Simulation summary

fluorinated ($\bar{1}$11)-oriented slab of monoclinic HfO$_{2}$ with 18.3 × 10¹⁴ fluorine atoms per cm², reaction Hf* + F* + Hacac(g) → Hf(acac)* + HF(g) at a top Hf atom (originally bonded to 6 F; already out on the surface, 6.3 Å from its lattice site), rebuilt surface geometry, in-plane cell area 1.31 nm² / ωB97M-V//r2SCAN+rVV10 (remark: not checked against measurements; the surface has many rebuilt forms, and lower ones may exist; the surface is metastable, as it has a lower form) / energy change on ligand uptake: -1.08 eV
fluorinated anatase TiO$_{2}$(101), with 10.3 F per nm², reaction Ti* + F* + Ga(NMe2)3(g) → Ti(NMe2)* + GaF(NMe2)2(g) at a top Ti atom (originally bonded to 4 O and 2 F), 1.16 nm² supercell / r2SCAN+rVV10 (remark: not checked against measurements) / energy change on ligand uptake: -0.38 eV
SnF$_{4}$ (001), reaction Sn* + THF(g) → Sn(THF)* at a top Sn atom (originally bonded to 6 F), 1.65 nm² supercell / ωB97M-V//r2SCAN+rVV10 (remark: not checked against measurements) / energy change on ligand uptake: -1.44 eV
MgF$_{2}$ (110), reaction Mg* + F* + H(Me2amd)(g) → Mg(Me2amd)* + HF(g) (Me2amd = N,N'-dimethylacetamidinate) at a top Mg atom (originally bonded to 5 F), 1.58 nm² supercell / r2SCAN+rVV10 (remark: not checked against measurements) / energy change on ligand uptake: 0.41 eV